Calculated properties

Compound	Space group	Method	Remark	Volume per atom [A^3/atom]
PbCdSnSe3	C2	PBEsol	doubtful: it relaxed to a cell whose proportions differ from the given one's by over 8%	25.7